Computed values

HSE06 hybrid DFT predicts that a substitutional Ge impurity at the As site in In5GaAs2Sb4 in P1 (1 in 6) has a computed energy of the lowest unoccupied state relative to the highest occupied state of 0.000 eV.

mTASK predicts that Pb substituting for As (3-fold site) in As4Se3 in R-3m (1 in 28) has a computed energy of the lowest unoccupied state relative to the highest occupied state of 0.000 eV.

DFT (PBEsol) gives a neutral As monovacancy (site 2 of 5) in Al6As5Sb in P3m1 (48-atom cell) a computed energy of the lowest unoccupied state relative to the highest occupied state of 0.000 eV.

PBEsol+SOC gives Mg3Nb6O11 in P-3m1 a computed energy of the lowest unoccupied state relative to the highest occupied state of 0.132 eV.

vdW-DF2 predicts that a neutral Ga vacancy (site 3 of 3) in Ga3AlNAs3 in Pm (32-atom cell) has a computed energy of the lowest unoccupied state relative to the highest occupied state of 0.000 eV.

TASK predicts that α-PbO2 in Pbcn has a computed energy of the lowest unoccupied state relative to the highest occupied state of 0.000 eV.

optB88-vdW predicts that a substitutional Zr impurity at the vanadium site in alpha-V2O5 (1 in 8) has a computed energy of the lowest unoccupied state relative to the highest occupied state of 0.390 eV.

DFT (PBEsol) predicts that a substitutional Se impurity at the Cu site in stannite Cu2ZnGeS4 (1 in 8) has a computed energy of the lowest unoccupied state relative to the highest occupied state of 0.000 eV.

DFT (PBEsol) predicts that Sb substituting for Sn (next to 4 S and 2 Se) in ZrSnS3Se in C2/m (1 in 4) has a computed energy of the lowest unoccupied state relative to the highest occupied state of 0.000 eV.

DFT-LDA predicts that a substitutional Cd impurity at the Ga site (site 2 of 5) in Ga5Al2Sb7 in Cm (1 in 15) has a computed energy of the lowest unoccupied state relative to the highest occupied state of 0.000 eV.

HSE06 hybrid DFT gives a neutral P vacancy (next to 1 Al, 2 Ga and 1 In) in InGa2Al2P5 in Cm (30-atom cell) a computed energy of the lowest unoccupied state relative to the highest occupied state of 0.000 eV.

HSE06 hybrid DFT gives a neutral Al monovacancy (site 1 of 3) in Ga4Al3As6Sb in Cm (56-atom cell) a computed energy of the lowest unoccupied state relative to the highest occupied state of 0.000 eV.

HSE06 hybrid DFT predicts that a substitutional Ta impurity at the Hg site in hexagonal HgO (16.7% Ta) has a computed energy of the lowest unoccupied state relative to the highest occupied state of 0.000 eV.

optB86b-vdW gives neutral Te on the Sn site (site 2 of 2) in PbSn3Te4 in Cmmm (32-atom cell) a computed energy of the lowest unoccupied state relative to the highest occupied state of 0.000 eV.

HSE06 hybrid DFT predicts that Sb substituting for Mg in MgZn2Te3 in P21 (1 in 4) has a computed energy of the lowest unoccupied state relative to the highest occupied state of 0.000 eV.

HSE06 hybrid DFT gives a neutral Pd monovacancy in LiLuPdGe in F-43m (32-atom cell) a computed energy of the lowest unoccupied state relative to the highest occupied state of 0.171 eV.